Calculated properties

the gas-phase dissociative electron attachment e⁻ + AlHFCl → AlHCl + F⁻
functional: CCSD(T)//ωB97X-D3(BJ)
remark: not checked against measurements
thermochemical threshold energy at 0 K: 3.44 eV

the gas-phase dissociative electron attachment e⁻ + [Al(NMe2)3]2 → Al(NMe2)3⁻ + Al(NMe2)3
functional: ωB97M-V//ωB97X-D3(BJ)
remark: not checked against measurements
thermochemical threshold energy at 0 K: 2.41 eV